First-principles data

Sr₂AuIn₇ [P4mm]
functional: DFT-r2SCAN
total DOS at the Fermi energy calculated with SOC: 0.24 per eV per atom

Nb₅W₂Mo₅ [C2/m]
functional: DFT-r2SCAN
total DOS at the Fermi energy calculated with SOC: 0.51 per eV per atom

Sc₂HfZn₂ [Cmcm]
functional: DFT-r2SCAN
total DOS at the Fermi energy calculated with SOC: 0.90 per eV per atom
cohesive energy with SOC: 3.64 eV/atom

K8ZnTl10 [P4/nnc]
functional: DFT-r2SCAN
total DOS at the Fermi energy calculated with SOC: 0.21 per eV per atom

Ti4C2SbSe [P-6m2]
functional: DFT-r2SCAN
total DOS at the Fermi energy calculated with SOC: 0.45 per eV per atom

Sr₂Au₂Ge [C2/m]
functional: DFT-r2SCAN
total DOS at the Fermi energy calculated with SOC: 0.43 per eV per atom

WCo₃ [I4/mmm]
functional: DFT-r2SCAN
total DOS at the Fermi energy calculated with SOC: 0.56 per eV per atom
cohesive energy with SOC: 5.23 eV/atom

HfPt6Cu5 [Cmmm]
functional: DFT-r2SCAN
total DOS at the Fermi energy calculated with SOC: 0.38 per eV per atom
cohesive energy with SOC: 5.14 eV/atom